Simulation summary

[LAK on r2SCAN geometries] InGaZnO4 (amorphous, low density, 5.24 g/cm³), O atom (bonded to 3 In; 3.37 Å from the defect) at interstitial H (charge -1; as a hydroxyl; nearest metals In at 2.5 Å, In at 2.7 Å, Zn at 2.8 Å, In at 2.8 Å and In at 3.1 Å) (remark: such values missed their lab check; a learned potential made the glass; metals trap two of the electrons, and in HSE06 such forms are almost never as stable as charge +1; includes a lasting rearrangement of the glass): ¹⁷O quadrupolar coupling constant C_Q = 4.11 MHz